Simulation summary

Y5GaS4 in I4/m, #87 by r²SCAN => volume-specific absorption cross-section σ_abs/V of a small sphere in H₂O (400–700 nm) 26 μm²/μm³, volume-specific absorption cross-section σ_abs/V of a small sphere in H₂O (700–1350 nm) 12 μm²/μm³
TiRhPtAl in I-4m2, #119 by r²SCAN => bandgap calculated with spin–orbit coupling (SOC) 0.00 eV